Computed values

Crystal  Theory  Theoretical energy difference ΔE (absorption onset minus band gap) [eV]  Optical absorption edge at 10 μm⁻¹ (direct transitions only) [eV]  Absorption coefficient at 589 nm from direct transitions [per μm]  Ideal solar cell efficiency for a 0.5 μm thick absorber with direct absorption only [%]
delafossite copper(I) ferrite  r2SCAN+U shifted to the HSE06 gap  0.20  2.08  17  21.6